Computed values

Ag₂InSn₃ in No. 42; GGA-PBEsol (remark: doubtful); enthalpy of mixing ΔH_mix from the I4/mcm end members AgIn₂ and AgSn₂: 0.434 meV per atom